Computed values

Task: estimate the DFT (r2SCAN) result for LuMg₃N₃ [No. 148].
Answer: V/N 12.9 Å³/atom